We ran embedded-cluster CASCI(3,5) on r2SCAN orbitals on Cr³⁺:Cs₂NaInBr₆ (p = 1.5 GPa) and found that its ²E level is 1.675 eV, its Stokes shift of ⁴T2 is 0.272 eV and its emission energy is 0.9641 eV.